Crystal & Symmetry & System & Theory & Result \\
\hline
Ag3TaTe4 & P-43m, #215 & temperature: 600, bands: hse06, carriers: holes, doping: 19 & AMSET without the carriers' screening of phonons (r2SCAN's bands fitted to HSE06's, with spin-orbit coupling) & mobility of holes at 600 K by AMSET 69 cm²/(V s); mobility of holes at 600 K by AMSET along the second-best axis 69 cm²/(V s); share of polar phonons in the pure crystal's scattering of holes at 600 K 86 %; rate at which polar phonons scatter holes in the pure crystal at 600 K 37.4 per ps; mobility with 10¹⁹ holes per cm³ at 600 K by AMSET 45 cm²/(V s); conductivity with 10¹⁹ holes per cm³ at 600 K by AMSET 72 S/cm \\
Y4C3 & I-43d, #220 & temperature: 600, bands: hse06, carriers: holes, doping: 19 & AMSET without the carriers' screening of phonons (r2SCAN's bands fitted to HSE06's, with spin-orbit coupling) & mobility of holes at 600 K by AMSET 51 cm²/(V s); mobility of holes at 600 K by AMSET along the second-best axis 51 cm²/(V s); share of polar phonons in the pure crystal's scattering of holes at 600 K 96 %; rate at which polar phonons scatter holes in the pure crystal at 600 K 100.9 per ps; mobility with 10¹⁹ holes per cm³ at 600 K by AMSET 49 cm²/(V s); conductivity with 10¹⁹ holes per cm³ at 600 K by AMSET 78 S/cm \\
TlAu2InTe4 & I222, #23 & temperature: 600, bands: hse06, carriers: holes, doping: 19 & AMSET without the carriers' screening of phonons (r2SCAN's bands fitted to HSE06's, with spin-orbit coupling) & mobility of holes at 600 K by AMSET 14 cm²/(V s); mobility of holes at 600 K by AMSET along the second-best axis 10 cm²/(V s); share of polar phonons in the pure crystal's scattering of holes at 600 K 86 %; rate at which polar phonons scatter holes in the pure crystal at 600 K 95.8 per ps; mobility with 10¹⁹ holes per cm³ at 600 K by AMSET 12 cm²/(V s); conductivity with 10¹⁹ holes per cm³ at 600 K by AMSET 19 S/cm \\
Cu2HgSiTe4 & Pmn2_1, #31 & - & AMSET without the carriers' screening of phonons (r2SCAN's bands fitted to HSE06's, with spin-orbit coupling) & mobility of holes at 600 K by AMSET 45 cm²/(V s); peak power factor with holes at 600 K by AMSET 16.3 μW/(cm K²); Seebeck coefficient with 10¹⁹ holes per cm³ at 600 K by AMSET 344 μV/K; peak figure of merit with holes at 600 K for an assumed lattice 0.61; mobility of holes at 600 K by AMSET along the second-best axis 48 cm²/(V s); rate at which polar phonons scatter holes in the pure crystal at 600 K 68.7 per ps \\
Cu4MgNb2Te8 & I-4m2, #119 & temperature: 600, carriers: holes, doping: 19 & AMSET, without screening, in r2SCAN with spin-orbit coupling & mobility of holes at 600 K by AMSET 29 cm²/(V s); Seebeck coefficient with 10¹⁹ holes per cm³ at 600 K by AMSET 453 μV/K; peak power factor with holes at 600 K by AMSET 17.9 μW/(cm K²) \\
PbBiTe4 & R-3m, #166 & temperature: 600, bands: hse06, carriers: holes, doping: 19 & AMSET without the carriers' screening of phonons (r2SCAN's bands fitted to HSE06's, with spin-orbit coupling) & mobility of holes at 600 K by AMSET 12 cm²/(V s); mobility of holes at 600 K by AMSET along the second-best axis 17 cm²/(V s); share of polar phonons in the pure crystal's scattering of holes at 600 K 84 %; rate at which polar phonons scatter holes in the pure crystal at 600 K 113.3 per ps; mobility with 10¹⁹ holes per cm³ at 600 K by AMSET 11 cm²/(V s); conductivity with 10¹⁹ holes per cm³ at 600 K by AMSET 29 S/cm \\
CdZnSb2 & Pca21 & temperature: 600, bands: hse06, carriers: holes, doping: 19 & AMSET without the carriers' screening of phonons (r2SCAN's bands fitted to HSE06's, with spin-orbit coupling) & mobility of holes at 600 K by AMSET 111 cm²/(V s); mobility of holes at 600 K by AMSET along the second-best axis 65 cm²/(V s); share of polar phonons in the pure crystal's scattering of holes at 600 K 97 %; rate at which polar phonons scatter holes in the pure crystal at 600 K 48.9 per ps; mobility with 10¹⁹ holes per cm³ at 600 K by AMSET 101 cm²/(V s); conductivity with 10¹⁹ holes per cm³ at 600 K by AMSET 162 S/cm \\
CuNbW2Te6 & Cmc21 & temperature: 600, bands: hse06, carriers: holes, doping: 19 & AMSET without the carriers' screening of phonons (r2SCAN's bands fitted to HSE06's, with spin-orbit coupling) & mobility of holes at 600 K by AMSET 139 cm²/(V s); mobility of holes at 600 K by AMSET along the second-best axis 169 cm²/(V s); share of polar phonons in the pure crystal's scattering of holes at 600 K 76 %; rate at which polar phonons scatter holes in the pure crystal at 600 K 13.4 per ps; mobility with 10¹⁹ holes per cm³ at 600 K by AMSET 91 cm²/(V s); conductivity with 10¹⁹ holes per cm³ at 600 K by AMSET 145 S/cm \\
AgCu5O3 & P-3m1, #164 & temperature: 600, bands: hse06, carriers: holes, doping: 19 & AMSET without the carriers' screening of phonons (r2SCAN's bands fitted to HSE06's, with spin-orbit coupling) & mobility of holes at 600 K by AMSET 4 cm²/(V s); mobility of holes at 600 K by AMSET along the second-best axis 6 cm²/(V s); share of polar phonons in the pure crystal's scattering of holes at 600 K 88 %; rate at which polar phonons scatter holes in the pure crystal at 600 K 141.4 per ps; mobility with 10¹⁹ holes per cm³ at 600 K by AMSET 3 cm²/(V s); conductivity with 10¹⁹ holes per cm³ at 600 K by AMSET 6 S/cm \\
antimony(III) telluride (Sb2Te3) & P6_3mc, #186 & temperature: 600, bands: hse06, carriers: holes, doping: 19 & AMSET without the carriers' screening of phonons (r2SCAN's bands fitted to HSE06's, with spin-orbit coupling) & mobility of holes at 600 K by AMSET 234 cm²/(V s); mobility of holes at 600 K by AMSET along the second-best axis 302 cm²/(V s); share of polar phonons in the pure crystal's scattering of holes at 600 K 92 %; rate at which polar phonons scatter holes in the pure crystal at 600 K 41.3 per ps; mobility with 10¹⁹ holes per cm³ at 600 K by AMSET 145 cm²/(V s); conductivity with 10¹⁹ holes per cm³ at 600 K by AMSET 248 S/cm \\
ruthenium tetraphosphide (RuP4) & P4_12_12, #92 & temperature: 600, bands: hse06, carriers: holes, doping: 19 & AMSET without the carriers' screening of phonons (r2SCAN's bands fitted to HSE06's, with spin-orbit coupling) & mobility of holes at 600 K by AMSET 51 cm²/(V s); mobility of holes at 600 K by AMSET along the second-best axis 49 cm²/(V s); share of polar phonons in the pure crystal's scattering of holes at 600 K 91 %; rate at which polar phonons scatter holes in the pure crystal at 600 K 37.1 per ps; mobility with 10¹⁹ holes per cm³ at 600 K by AMSET 40 cm²/(V s); conductivity with 10¹⁹ holes per cm³ at 600 K by AMSET 64 S/cm \\
MgNb4Se8 & F-43m, #216 & temperature: 600, bands: hse06, carriers: holes, doping: 19 & AMSET without the carriers' screening of phonons (r2SCAN's bands fitted to HSE06's, with spin-orbit coupling) & mobility of holes at 600 K by AMSET 2 cm²/(V s); mobility of holes at 600 K by AMSET along the second-best axis 2 cm²/(V s); share of polar phonons in the pure crystal's scattering of holes at 600 K 95 %; rate at which polar phonons scatter holes in the pure crystal at 600 K 216.6 per ps; mobility with 10¹⁹ holes per cm³ at 600 K by AMSET 1 cm²/(V s); conductivity with 10¹⁹ holes per cm³ at 600 K by AMSET 2 S/cm \\
magnesium antimonide (Mg3Sb2) & P-3m1, #164 & - & AMSET without the carriers' screening of phonons (r2SCAN's bands fitted to HSE06's, with spin-orbit coupling) & mobility of holes at 600 K by AMSET 38 cm²/(V s); peak power factor with holes at 600 K by AMSET 5.8 μW/(cm K²); Seebeck coefficient with 10¹⁹ holes per cm³ at 600 K by AMSET 268 μV/K; peak figure of merit with holes at 600 K for an assumed lattice 0.27; mobility of holes at 600 K by AMSET along the second-best axis 13 cm²/(V s); rate at which polar phonons scatter holes in the pure crystal at 600 K 135.1 per ps \\
Cu2CdGeSe2S2 & C2, #5 & - & AMSET without the carriers' screening of phonons (r2SCAN's bands fitted to HSE06's, with spin-orbit coupling) & mobility of holes at 600 K by AMSET 31 cm²/(V s); peak power factor with holes at 600 K by AMSET 28.1 μW/(cm K²); Seebeck coefficient with 10¹⁹ holes per cm³ at 600 K by AMSET 431 μV/K; peak figure of merit with holes at 600 K for an assumed lattice 0.82; mobility of holes at 600 K by AMSET along the second-best axis 30 cm²/(V s); rate at which polar phonons scatter holes in the pure crystal at 600 K 79.7 per ps \\
Zn2Si2SbAs3 & C2 & - & AMSET without the carriers' screening of phonons (r2SCAN's bands fitted to HSE06's, with spin-orbit coupling) & mobility of holes at 600 K by AMSET 173 cm²/(V s); peak power factor with holes at 600 K by AMSET 38.0 μW/(cm K²); Seebeck coefficient with 10¹⁹ holes per cm³ at 600 K by AMSET 349 μV/K; peak figure of merit with holes at 600 K for an assumed lattice 1.10; mobility of holes at 600 K by AMSET along the second-best axis 166 cm²/(V s); rate at which polar phonons scatter holes in the pure crystal at 600 K 21.1 per ps \\
YRhTe & F-43m & temperature: 600, carriers: holes, doping: 19 & AMSET, without screening, in r2SCAN with spin-orbit coupling & mobility of holes at 600 K by AMSET 172 cm²/(V s); Seebeck coefficient with 10¹⁹ holes per cm³ at 600 K by AMSET 303 μV/K; peak power factor with holes at 600 K by AMSET 30.6 μW/(cm K²) \\
CaBiTe4 & P-3m1, #164 & temperature: 600, bands: hse06, carriers: holes, doping: 19 & AMSET without the carriers' screening of phonons (r2SCAN's bands fitted to HSE06's, with spin-orbit coupling) & mobility of holes at 600 K by AMSET 3 cm²/(V s); mobility of holes at 600 K by AMSET along the second-best axis 4 cm²/(V s); share of polar phonons in the pure crystal's scattering of holes at 600 K 78 %; rate at which polar phonons scatter holes in the pure crystal at 600 K 275.6 per ps; mobility with 10¹⁹ holes per cm³ at 600 K by AMSET 3 cm²/(V s); conductivity with 10¹⁹ holes per cm³ at 600 K by AMSET 5 S/cm \\
CdGe6Te7 & R3m, #160 & - & AMSET without the carriers' screening of phonons (r2SCAN's bands fitted to HSE06's, with spin-orbit coupling) & mobility of holes at 600 K by AMSET 20 cm²/(V s); Seebeck coefficient with 10¹⁹ holes per cm³ at 600 K by AMSET 354 μV/K; mobility of holes at 600 K by AMSET along the second-best axis 25 cm²/(V s); rate at which polar phonons scatter holes in the pure crystal at 600 K 115.2 per ps; share of polar phonons in the pure crystal's scattering of holes at 600 K 80 %; conductivity with 10¹⁹ holes per cm³ at 600 K by AMSET 31 S/cm \\
In2SnSe4 & P-3m1, #164 & temperature: 600, bands: hse06, carriers: holes, doping: 19 & AMSET without the carriers' screening of phonons (r2SCAN's bands fitted to HSE06's, with spin-orbit coupling) & mobility of holes at 600 K by AMSET 2 cm²/(V s); mobility of holes at 600 K by AMSET along the second-best axis 3 cm²/(V s); share of polar phonons in the pure crystal's scattering of holes at 600 K 86 %; rate at which polar phonons scatter holes in the pure crystal at 600 K 290.4 per ps; mobility with 10¹⁹ holes per cm³ at 600 K by AMSET 2 cm²/(V s); conductivity with 10¹⁹ holes per cm³ at 600 K by AMSET 6 S/cm \\
K4ZnBi2 & R-3m & temperature: 600, bands: hse06, carriers: holes, doping: 19 & AMSET without the carriers' screening of phonons (r2SCAN's bands fitted to HSE06's, with spin-orbit coupling) & mobility of holes at 600 K by AMSET 3 cm²/(V s); mobility of holes at 600 K by AMSET along the second-best axis 4 cm²/(V s); share of polar phonons in the pure crystal's scattering of holes at 600 K 97 %; rate at which polar phonons scatter holes in the pure crystal at 600 K 370.7 per ps; mobility with 10¹⁹ holes per cm³ at 600 K by AMSET 3 cm²/(V s); conductivity with 10¹⁹ holes per cm³ at 600 K by AMSET 4 S/cm \\
Se8S & P1 & temperature: 600, bands: hse06, carriers: holes, doping: 19 & AMSET without the carriers' screening of phonons (r2SCAN's bands fitted to HSE06's, with spin-orbit coupling) & mobility of holes at 600 K by AMSET 22 cm²/(V s); mobility of holes at 600 K by AMSET along the second-best axis 18 cm²/(V s); share of polar phonons in the pure crystal's scattering of holes at 600 K 34 %; rate at which polar phonons scatter holes in the pure crystal at 600 K 41.3 per ps; mobility with 10¹⁹ holes per cm³ at 600 K by AMSET 17 cm²/(V s); conductivity with 10¹⁹ holes per cm³ at 600 K by AMSET 28 S/cm \\
stannite Ag2ZnSiSe4 & - & temperature: 600, bands: hse06, carriers: holes, doping: 19 & AMSET without the carriers' screening of phonons (r2SCAN's bands fitted to HSE06's, with spin-orbit coupling) & mobility of holes at 600 K by AMSET 8 cm²/(V s); mobility of holes at 600 K by AMSET along the second-best axis 11 cm²/(V s); share of polar phonons in the pure crystal's scattering of holes at 600 K 91 %; rate at which polar phonons scatter holes in the pure crystal at 600 K 180.4 per ps; mobility with 10¹⁹ holes per cm³ at 600 K by AMSET 7 cm²/(V s); conductivity with 10¹⁹ holes per cm³ at 600 K by AMSET 11 S/cm \\
CuIn5Te8 & I-4m2, #119 & temperature: 600, bands: hse06, carriers: holes, doping: 19 & AMSET without the carriers' screening of phonons (r2SCAN's bands fitted to HSE06's, with spin-orbit coupling) & mobility of holes at 600 K by AMSET 21 cm²/(V s); mobility of holes at 600 K by AMSET along the second-best axis 22 cm²/(V s); share of polar phonons in the pure crystal's scattering of holes at 600 K 94 %; rate at which polar phonons scatter holes in the pure crystal at 600 K 103.0 per ps; mobility with 10¹⁹ holes per cm³ at 600 K by AMSET 17 cm²/(V s); conductivity with 10¹⁹ holes per cm³ at 600 K by AMSET 28 S/cm \\
CaPb4Se5 & I4/m & temperature: 600, bands: hse06, carriers: holes, doping: 19 & AMSET without the carriers' screening of phonons (r2SCAN's bands fitted to HSE06's, with spin-orbit coupling) & mobility of holes at 600 K by AMSET 27 cm²/(V s); mobility of holes at 600 K by AMSET along the second-best axis 23 cm²/(V s); share of polar phonons in the pure crystal's scattering of holes at 600 K 97 %; rate at which polar phonons scatter holes in the pure crystal at 600 K 191.9 per ps; mobility with 10¹⁹ holes per cm³ at 600 K by AMSET 27 cm²/(V s); conductivity with 10¹⁹ holes per cm³ at 600 K by AMSET 43 S/cm \\